bare Si(001)-2×1, band of the wag of AsH2 bonded to Si (one mode per cell) at the reacting site after the step AsH3(g) → AsH2* + H* (at the two atoms of one dimer (bare Si and bare Si)), A_cell = 2.4 nm²
functional: r²SCAN+rVV10
remark: not checked against measurements; this method's intensities are noisy on Si and Ge, and weak ones by twofold or more; the product may have lower forms
per-cell infrared absorption intensity for light polarized normal to the surface: 4.3 km/mol

(101) surface of α-cristobalite SiO2 with 4.9 Q³ silanols/nm², band of the O-H stretch of hydrogen-bonded OH bonded to Si (one mode per cell) at the reacting site after the step Hf-O-H* + HfCl4 → Hf-O-HfCl3* + HCl (earlier: HfCl4 binds at O-H and loses Cl as HCl, then H2O replaces the grafted group's Cl with OH, releasing HCl (three times)), A_cell = 1.6 nm²
functional: DFT-PBEsol
remark: not checked against measurements; the product may have lower forms
per-cell infrared absorption intensity for light polarized normal to the surface: 180 km/mol